Simulation summary

Q: What does r²SCAN+rVV10 give for Pb₂TiNbO₆ [P4/mmm]?
A: The DOS near EF (about ±0.2 eV) is 0.234 states/eV per atom.

Q: What does GGA-PBEsol give for SiIn [I4̄m2] (at 2 GPa)?
A: The a is 5.275 Å, the length of lattice vector c is 2.886 Å, the ρ_calc is 5.911 g cm⁻³, the mean nearest-neighbour (NN) spacing is 2.734 Å, the shortest Si–neighbor distance in the first coordination shell is 2.734 Å and the largest Si–ligand distance in the first coordination shell is 2.886 Å.

Q: What does GGA-PBEsol give for InGa3O6 [R-3] (R-3 order with 50% unlike pairs)?
A: The total energy with respect to the R3-ordered phase is 8.911 meV/atom.

Task: estimate the SevenNet-l3i5+D3(BJ) (machine-learned potential) result for SrPbTi₂O₆ [Amm2] (-2% biaxial strain in the (001) plane).
Answer: mean atomic volume 12.5 A^3/atom

Task: estimate the GGA-PBEsol result for gallium antimonide [P4/mmm].
Answer: DOS near EF (about ±0.2 eV) 0.467 states/eV per atom

Q: What does HSE06@PBE give for lanthanum oxyselenide [P3̄m1] (+0.5% biaxial strain in the (10-10) plane)?
A: The calculated Eg (direct) is 3.910 eV.

Q: What does GGA-PBEsol give for a 2D form of NbWTe₄ (+1% uniaxial strain along a shortest lattice vector) (remark: doubtful: the average over energy may be far from the value at the Fermi level itself, and can even change the other way)?
A: The DOS near EF (about ±0.2 eV) is 0.654 states/eV per atom.

Q: What does r2SCAN meta-GGA give for LuScSi₂O₇ [C2]?
A: The conduction-band effective mass is 2.13 m_0.